Simulation summary

When Zn$_3$S$_2$Se in P3m1 is calculated with HSE06@PBE, the calculated direct band gap is 2.623 eV.
When the (100) surface of Cs3VO2S2 in Imm2 (13.0 Å film) is calculated with HISS, the valence band maximum below the vacuum level is 5.10 eV.